{"compound": "Zr2AgIn", "space_group": "#123", "method": "mBEEF", "D(E) averaged from about 0.4 eV below to about 0.4 eV above EF [states/eV per atom]": 0.765}
{"compound": "Cs2Cu2SSe", "space_group": "#38", "system": "(010) slab, d_slab = 8.0 Å", "method": "DFT (PBEsol)", "theoretical bandgap [eV]": 0.26}
{"compound": "Cs3La3TeS5", "space_group": "Cm", "method": "r2SCAN meta-GGA", "reciprocal of the direction-averaged inverse hole effective mass [m_e]": 0.931, "mixing enthalpy with respect to R-3m CsLaS2 and R-3m CsLaTe2 [meV atom⁻¹]": 16.51}
{"compound": "monoclinic GaTe", "space_group": "#12", "system": "two-dimensional crystal, 1L nanosheet", "method": "rev-vdW-DF2", "ionization potential [eV]": 5.18, "measured": "GaTe (C2/m): ionisation energy = 4.95 eV"}
{"compound": "Sn4TeSe3", "space_group": "#221", "method": "RPA@r2SCAN", "remark": "doubtful: the cell and its end members may not have kept one structure", "mixing enthalpy with respect to Fm-3m SnTe and Fm-3m SnSe [meV atom⁻¹]": 29.27}
{"compound": "Mg2Pb3S3Se2", "space_group": "#166", "system": "(11-20) slab, d_slab = 8.0 Å", "method": "rSCAN", "ionization potential [eV]": 5.34}
{"compound": "Co3Pt3Ni2", "space_group": "#71", "system": "(010) slab, d_slab = 9.3 Å", "method": "HSE06 hybrid DFT", "WF [eV]": 4.68}
{"compound": "TaTcIrAl", "space_group": "#216", "method": "r2SCAN+SOC", "remark": "doubtful: it includes the strain energy of another functional's geometry", "formation enthalpy [eV atom⁻¹]": -0.83}
{"compound": "SiSn", "space_group": "#25", "system": "neutral silicon-site vacancy (site 6 of 6), supercell size: 24 atoms, chemical potential limit: Si-rich", "method": "DFT (PBEsol)", "formation energy E_f [eV]": 2.55}
{"compound": "SrCa5Se6", "space_group": "C2/m", "method": "PET-OMat-S+D3(BJ) (machine-learned potential)", "min. optical phonon freq. at Γ (imag. as negative) [cm^-1]": 97.64}
{"compound": "Mg2CdZn3S6", "space_group": "#8", "system": "neutral sulfur-site vacancy (next to 3 Mg and 1 Zn), calculated in a cell of 48 atoms", "method": "r2SCAN meta-GGA", "average nearest-neighbor outward relaxation at the defect site [Å]": -0.267, "maximum host-atom displacement [Å]": 0.522}
{"compound": "CaAuInGa", "space_group": "#36", "system": "(010) slab, d_slab = 15.8 Å", "method": "DFT-LDA", "remark": "doubtful: it includes the strain energy of another functional's geometry", "surface formation energy [J/m²]": 0.94}
{"compound": "ZnVO3", "space_group": "#2", "system": "(001) slab, d_slab = 5.0 Å", "method": "MS1", "conduction band minimum below the vacuum level [eV]": 4.08}
{"compound": "Ba2Zn3Ga4Sn", "space_group": "P-4m2", "system": "neutral Ba interstitial, 30-atom cell", "method": "r2SCAN+SOC", "D(E) averaged from about 0.4 eV below to about 0.4 eV above EF [states/eV per atom]": 0.277}
{"compound": "Sr2TiO3F2", "space_group": "#129", "system": "(100) slab, d_slab = 5.6 Å", "method": "DFT (PBEsol)", "surface formation energy [J/m²]": 0.78}
{"compound": "Ti6WIr5", "space_group": "Cmmm", "system": "(010) surface, 12.9 Å film", "method": "HSE06 hybrid DFT", "D(E) averaged from about 0.2 eV below to about 0.2 eV above EF [states/eV per atom]": 0.374}